First-principles data

| Compound | System | Functional | Remark | Overall classical barrier height (ZPE excluded) [eV] |
|---|---|---|---|---|
| outward diffusion of N at the Cu(100) surface | 1.7 N atoms/nm², from its most stable site up to 2.15 Å deep to that on the surface | RPBE on rescaled rev-vdW-DF2 geometries | - | 0.10 |
| inward diffusion of O at the Rh(111) surface | the most weakly bound atom of an adsorbed layer of 10.6 O atoms/nm² (6 per cell), with the others left on the surface, from its most stable site up to 2.15 Å deep to that 2.15 to 4.3 Å deep | RPBE on rescaled rev-vdW-DF2 geometries | not checked against measurements | 1.83 |